Computed values

According to r²SCAN, FeGeF6 (R-3, No. 148) (remark: doubtful: the run may have ended in a false, metastable or unconverged electronic or spin state) has a density of states within about 0.2 eV of the Fermi level of 0.664 states/eV per atom and a spin polarisation near the Fermi level of -100 %.
According to LDA, Sn3Se4Te2 (P3m1, No. 156) (under an applied pressure of 2 GPa) (remark: doubtful: it relaxed to a cell whose proportions differ from the given one's by over 8%) has a density of states within about 0.2 eV of the Fermi level of 0.427 states/eV per atom.